- PtZrSe3Te (space group Cm): PBE+D3(BJ) volume per atom 24.1 Å^3/atom
- niobium(1 1 0) surface, t_film = 11.7 Å: LDA DOS near E_F (about ±0.2 eV) 1.433 states/eV per atom